r²SCAN gives a C-on-Si antisite defect complexed with a F atom occupying a C lattice site in 4H-SiC (hexagonal Si site plus cubic (k) C site, M(q = +1) = 0 μ_B, M(q = 0) = 1 μ_B) (remark: may be a broken-symmetry spin state; other motions may carry the capture; one vibration describes it poorly; such barriers missed their lab check, and real ones can be far lower) a Marcus capture barrier (electron capture at charge +1) of 0.04 eV. r²SCAN gives substitutional Fe on the Cu site at the maximum of the generalized stacking fault energy (GSFE) curve for 1/2[1-10] slip on the (110) plane in cubic Cu [Fm-3m, No. 225] a Bader charge of Fe (on the site nearest the fault plane) of 0.42 e, a distance from Fe to its nearest atom (on the site nearest the fault plane) of 2.34 Å, a Bader charge of Fe (far from the fault) of 0.42 e, a distance from Fe to its nearest atom (far from the fault) of 2.528 Å and a relaxation volume (far from the fault) of 1.4 Å³. rev-vdW-DF2 predicts that Rh(Me-amd)(CO)2 adsorbed on Rh(111) precovered with 11.4 Al per nm² (1.57 nm² cell, Me-amd: N,N'-dimethylacetamidinate) (remark: this method missed its lab check on clean surfaces; the surface itself rearranges; the layer rearranges into a higher form than its reference, and a lower one may exist; an adsorbed state may be short-lived; it may split as it lands; the layer has a lower arrangement that the search missed; the search may have missed a lower arrangement of the layer) has an adsorption energy (negative if bound) of -3.67 eV. r2SCAN+rVV10 predicts that rutile-type TiO2 with 2 substitutional Ga on the Ti sublattice and 1 vacancy on the O sublattice per 8-formula-unit cell (coherent (110) epitaxy on IrO2, most stable of the configurations tested, P1, ideal rutile setting with a ≤ b) (remark: not checked against measurements; for one orientation of the dopants; the film keeps a shear from its dopants' order) has a lattice constant a of 4.463 Å, a lattice constant b of 4.488 Å and a lattice constant c of 3.161 Å. rev-vdW-DF2//r2SCAN+rVV10 predicts that the etch step (*N)2(*NH)SiH + HCl(g) → (*N)2SiHCl···*NH2 (HCl adding across the Si-N back bond (to *NH)) on β-Si3N4(0001) with 6.0 Si-H and 6.0 NH per nm² (1.50 nm² cell) (remark: not checked against measurements) has an adsorption energy before reaction (negative if bound) of -0.29 eV. HSE06 on r2SCAN geometries gives an O atom (bonded to 3 Zn; to 1 Ga and 3 Zn without the defect; 2.87 Å from the defect) at an O vacancy with one H 3.0 Å away (charge -1; as H on metal; the missing O was bonded to 2 Ga and 2 Zn; the metals nearest to the vacant site are Ga at 1.1 Å, Ga at 1.7 Å, Zn at 2.5 Å, Ga at 3.2 Å and Zn at 3.4 Å) in a-GaZnO (Ga:Zn = 2:1) (remark: such values missed their lab check; a learned potential made the glass; metals trap two of the electrons; includes a lasting rearrangement of the glass) a quadrupole coupling C_Q of ¹⁷O of 4.12 MHz. transition-state theory with Eckart tunneling on CCSD(T)//ωB97X-D3(BJ) predicts that the gas-phase formation of NbF2I3 and HF from NbF3I2 and HI by protonolysis (remark: the same calculation in ωB97M-V missed its lab check on rates; its basis overbinds saddles with such heavy atoms, so the barrier is probably too low) has a log10 of the rate constant in cm³ molecule⁻¹ s⁻¹ (100 °C, high-pressure limit) of -18.5, a log10 of the rate constant in cm³ molecule⁻¹ s⁻¹ (200 °C, high-pressure limit) of -17.5, a log10 of the rate constant in cm³ molecule⁻¹ s⁻¹ (300 °C, high-pressure limit) of -16.9 and a log10 of the rate constant in cm³ molecule⁻¹ s⁻¹ (400 °C, high-pressure limit) of -16.4. r2SCAN on HSE06 geometries gives Al on Hf's site next to Si on Hf's site in HfZrO4 [Pc] (polar orthorhombic phase, Hf and Zr in alternate (001) planes, charge 0, spin 1/2, about C1 symmetry, nucleus: O with 1 Hf at 2.05 Å, 1 Al at 2.08 Å, 1 Zr at 2.17 Å and 1 O at 2.19 Å, 2.19 Å from the atom with the most spin) (remark: a lower, rearranged state exists; in a test radical the isotropic part was over 25% off the all-electron value) an isotropic ¹⁷O hyperfine coupling a of -86.6 MHz and an axial ¹⁷O hyperfine coupling b (A∥ = a + 2b) of -47.5 MHz.